Calculated properties

According to r²SCAN+rVV10, Cs2LiScCl6 (R-3m, rhombohedral) has a net magnetic moment μ of 0.00 Bohr magnetons per atom. According to r²SCAN+rVV10, Gd2NBr2 (R-3m, rhombohedral) has a net magnetic moment μ of 2.93 Bohr magnetons per atom. At the r²SCAN+rVV10 level, La2TeI4 (C2/m, monoclinic) shows a net magnetic moment μ of 0.00 Bohr magnetons per atom. According to DFT (r2SCAN), Mg3Ni2In12 (I4/mmm, tetragonal) has a net magnetic moment μ of 0.00 Bohr magnetons per atom. According to DFT (r2SCAN), Fe3MoO6 (R3, rhombohedral) (remark: the magnetic order is undecided) has a net magnetic moment μ of 0.20 Bohr magnetons per atom. According to DFT (r2SCAN), Ba2NdNbO6 (C2/m) (remark: 4f moments left out) has a net magnetic moment μ of 0.00 Bohr magnetons per atom. According to r²SCAN+rVV10, manganese perrhenate (P-3m1, trigonal) has a net magnetic moment μ of 0.00 Bohr magnetons per atom. At the r²SCAN+rVV10 level, Na2LiAs (P6_3/mmc, hexagonal) shows a net magnetic moment μ of 0.00 Bohr magnetons per atom. At the DFT (PBE) level, BeAl2SeS3 (Ima2, orthorhombic) shows a net magnetic moment μ of 0.00 Bohr magnetons per atom. According to DFT (PBE), NaCl-type gadolinium monotelluride has a net magnetic moment μ of 0.00 Bohr magnetons per atom. According to DFT (r2SCAN), hexasodium disilicate (P-1, triclinic) has a net magnetic moment μ of 0.00 Bohr magnetons per atom. At the r²SCAN+D4 level, Si3H3OBr7·H2O (P1, triclinic) shows a net magnetic moment μ of 0.00 Bohr magnetons per atom. According to r²SCAN+rVV10, Hf5Sn2Se12 (C2/m, monoclinic) has a net magnetic moment μ of 0.00 Bohr magnetons per atom. According to r²SCAN0, CsMgAlF6 (Imma) has a net magnetic moment μ of 0.00 Bohr magnetons per atom. At the r²SCAN+rVV10 level, Li4Ag2Ga (C2, monoclinic) shows a net magnetic moment μ of 0.00 Bohr magnetons per atom. At the DFT (r2SCAN) level, Pd6CuZn2Tl (P4/nmm, tetragonal) shows a net magnetic moment μ of 0.00 Bohr magnetons per atom.